DFT results

According to rev-vdW-DF2//r²SCAN+rVV10, the reaction O-H* + Ru(EtCp)2 → O-Ru(EtCp)* + EtCpH (Ru(EtCp)2 = bis(ethylcyclopentadienyl)ruthenium) at a full inhibitor layer of tris(dimethylamino)(methyl)silane (bound by SiMe(NMe2)3 + H* → SiC5H15N2* + C2H7N; 1.4 per nm²) on amorphous SiO2 film surface with an areal OH density of 4.1/nm² (1.45 nm² surface unit cell) (remark: not checked against measurements; one patch of a glass that a learned potential made; the slab has a lower form) has an energy of the transition state with respect to the separated reactants of 1.70 eV, a ΔE‡ (from the adsorbed state) of 2.51 eV, a final-state energy with products adsorbed, relative to reactants at infinite separation of 0.77 eV and an energy of the separated products relative to the separated reactants of 2.25 eV.